Computed values

[PBEsol] Si: the Si(001) surface with 2 As, 1 P and 1 H added, structure 9a0bad: ΔE vs. initial structure = 0.53 eV